Crystal, Space group, Case, Functional, Result
CrSiTe3, -, ultrathin sheet, HSE06, ionization potential 5.37 eV
AgCuNiSn, "F-43m, No. 216", -, r2SCAN, elastic constant C44 67.18 GPa
Si2TiZr, "P21/m, No. 11", "(010) face, 3.7 Å film", PBEsol, surface energy 2.09 J/m²
Hf2N3Zr2, "R3m, No. 160", -, PET-MAD-S 1.6 (machine-learned potential), lowest optical phonon at the zone centre (negative if imaginary) 57.89 cm⁻¹
rutile-type O2Ru, -, "(001) face, 9.3 Å film", PBEsol, surface energy 1.96 J/m²
GeNi2Pt2Si3, "Pm, No. 6", "neutral Si monovacancy (VSi) (next to 4 Ni, 2 Pt and 2 Si), 32-atom cell", PBE, density of states within about 0.4 eV of the Fermi level 0.271 states/eV per atom
Ga2SeTe3Tl2, "Fmm2, No. 42", -, SevenNet-l3i5 (machine-learned potential), highest zone-centre vibration of the computed cell 227.1 cm⁻¹; energy of mixing from TlGaTe2 and TlGaSe2 in the I4/mcm structure 3.396 meV/atom
MoS4W, "Cm, No. 8", "ultrathin sheet, 1 layer", PBE+D3(BJ), cleavage energy 0.54 J/m²
Mo4SSe7, "Pm, No. 6", "neutral S-on-Se antisite defect (SSe) (site 4 of 7), 24-atom cell, from the pure elements", rev-vdW-DF2, formation energy -0.52 eV
L12 Fe3Pt, Pm-3m, "Pb substituting for Pt, 1 in 8", LDA, density of states within about 0.4 eV of the Fermi level 1.290 states/eV per atom; spin polarisation near the Fermi level -15.75 %; net spin moment of the cell 59.53 μB; largest spin moment on one atom 2.387 μB
Ge2N4Si, "I-42d, No. 122", "C at the N position (CN), 1 in 16", MACE-MPA-0 (machine-learned potential), substitution energy 2.23 eV
AsN, -, ultrathin sheet, HSE06, ionization potential 5.74 eV